Calculated properties

r2SCAN meta-GGA predicts that a Sr dopant on a K site (SrK) in KAs2 [C2/m, no. 12] (site fraction 1/12) has a calculated width of the largest electronic gap close to E_F of 0.372 eV and a calculated energy of the lowest unoccupied state relative to the highest occupied state of 0.000 eV.
DFT (PBEsol) gives ordered Ga0.75Al0.25P [I212121, no. 24] a calculated width of the largest electronic gap close to E_F of 1.474 eV and a calculated energy of the lowest unoccupied state relative to the highest occupied state of 1.474 eV.